DFT results

NbCuIn$_{2}$ (P4/mmm); r2SCAN; enthalpy of formation 0.0 eV atom⁻¹
Ca$_{2}$LaRh (Pnma); r2SCAN; average Bader volume of Ca 18.9 Å³; average Bader volume of La 41.7 Å³; average Bader volume of Rh 46.2 Å³